GaF3(01-12) at its fivefold site, top Ga atom (originally bonded to 5 F) carrying 2 dmae (the surface has 2 F fewer; dmae = 2-dimethylaminoethoxide), 2.01 nm² cell
functional: r2SCAN+rVV10
remark: a state may be metastable
atomic charge of Ga from Bader analysis: 2.13 e
Q_Bader(ligands, total): -0.81 e
displacement of the Ga atom toward the vacuum: 0.17 Å
shortest Ga-surface bond distance, d_min: 1.83 Å
number of remaining Ga–surface bonds: 3